Formula & System & Theory & Integrated spin density summed over all Ga sites [electrons] & Integrated spin density summed over all Mg sites [electrons] & Integrated spin density summed over all O sites [electrons] \\
\hline
monoclinic gallium(III) oxide & Mg dopant on a Ga site complexed with a Mg dopant on a Ga site, charge 0, spin 1, on the Ga site with 4 O at a mean 1.84 Å and the Ga site with 6 O at a mean 2.00 Å, about C1 symmetry & PBEsol on HSE06 geometries & -0.03 & -0.01 & 2.03 \\